When SnInLiSe4 in I-4, tetragonal is calculated with HSE, the theoretical VBM–CBM gap is 2.30 eV.
When the (100) surface of BaPt4Ge2 in P42/mnm is calculated with r2SCAN+rVV10, the work function Φ is 2.51 eV.
When In15Ag16YSe16S16 (021) in C2, monoclinic is calculated with r²SCAN, the specific surface energy is 0.43 J m⁻².
When PtSbTe in Pbca, orthorhombic is calculated with r2SCAN+rVV10, the magnetization M is 0.00 μB per atom.
When PdTbAs in Pnma, orthorhombic is calculated with r²SCAN, the V/N is 19.3 Å3/atom.
When neutral V_N in Ti2HfN2 in C2/m, monoclinic (N-rich limit) is calculated with r²SCAN, the E_f is 3.76 eV.
We ran r2SCAN+rVV10 on CuGdLiTe4 in P4/nmm, tetragonal and found that its incompressibility is 37 GPa.
When La2MgTiO6 in P21/c is calculated with HSE06, of the electrons alone, at long wavelengths, the RI is 2.112 and the birefringence is 0.031.
We ran r²SCAN on the (010) surface of TaNbW in Fmm2 and found that its specific surface energy is 2.70 J m⁻².
We ran r²SCAN on Ti7Al2O15 in C2/m, monoclinic and found that its incompressibility is 215 GPa.
When CuSr2GeSi2 (111) in Fmmm, orthorhombic is calculated with r²SCAN, the work function Φ is 3.04 eV.
We ran r2SCAN+U on ZnMnSnO4 in P4122 and found that its shear modulus is 52 GPa and its E-modulus is 141 GPa.
When SrPd3Cu2 in P6/mmm is calculated with r²SCAN, the magnetization M is 0.00 μB per atom.
When Ni2SrGe (11-24) in P63/mmc, hexagonal (spin-unpolarized) is calculated with r²SCAN, the specific surface energy is 1.17 J m⁻².
We ran the study of a defect (r2SCAN, against HSE06's band edges, with one trapped carrier's self-interaction removed) on Si_i in TiHfO4 in P-1, triclinic and found that its formation energy of the defect with the Fermi level at mid-gap, under growth conditions that favour it is -1.49 eV and its interstitial formation energy at mid-gap (elemental reference) is -2.79 eV.
When C14 HfAl2 in P63/mmc is calculated with r²SCAN, the V/N is 17.0 Å3/atom.
We ran r²SCAN on IrY2 in Pnma, orthorhombic and found that its formation energy is -0.74 eV/atom.
When the (001) surface of CaZr2Rh3 in P4/mmm is calculated with r²SCAN (remark: on (001), O next to Ca, H to Rh), the adsorption energy ΔE_ads of H2O dissociated into neighboring fragments, calculated with r2SCAN is -2.56 eV.
We ran r2SCAN, against HSE06's band edges on Li on Mg's site in MgSiO3 in Pbcn and found that its EA − EV is 1.97 eV and its trap depth of the deepest defect level, relative to the nearest band edge is 1.97 eV.
When BeLi2SiO4 in C2221, orthorhombic is calculated with r²SCAN, the density is 2.65 g/cm³, the formation energy with respect to competing phases is 7 meV atom⁻¹ and the cohesion energy is 5.70 eV/atom. When BeLi2SiO4 (liberite, Pc) is measured, the density is 2.69 g/cm³ (measured specific gravity).
We ran the study of a defect (r2SCAN, against HSE06's band edges) on Co_Si in pyrochlore Sc2Si2O7 and found that its formation energy of the defect with the Fermi level at mid-gap, under growth conditions that favour it is -0.01 eV.
When the (0001) surface of Ta3SiS6 in P63/mcm is calculated with r2SCAN+rVV10, the specific surface energy is 0.25 J m⁻².
We ran r²SCAN on Ba2Ta2O7 in Cmcm and found that its V/N is 14.8 Å3/atom.
We ran GGA-PBEsol on wolframite TaInO4 and found that its electron–phonon contribution to dE_g/dT near 300 K (lattice held fixed) is -0.645 meV/K, its optical dielectric constant ε∞ (PBEsol) is 4.90, its static dielectric constant (PBEsol) is 18.4 and its PBEsol mean polar optical phonon energy is 73 meV.